formula	symmetry	theory	result
TiFeSi	Amm2	DFT (r2SCAN)	imaginary part of the interband dielectric function at 0.5 eV 42; imaginary part of the interband dielectric function at 0.75 eV 40; imaginary part of the interband dielectric function at 1 eV 35; imaginary part of the interband dielectric function at 1.25 eV 28; imaginary part of the interband dielectric function at 1.5 eV 26; imaginary part of the interband dielectric function at 2 eV 23
Sc$_{4}$SnN$_{2}$S	P$\bar{6}$m2	DFT (r2SCAN)	optical reflectivity R at 450 nm 38 %; optical reflectivity R at 550 nm 47 %; optical reflectivity R at 633 nm 47 %; optical reflectivity R at 650 nm 48 %